r²SCAN+rVV10 gives Mg3SeS2 (Pm) (remark: doubtful: it includes the strain energy of another functional's geometry) a mixing enthalpy with respect to R3m MgSe and R3m MgS of 7.664 meV atom⁻¹.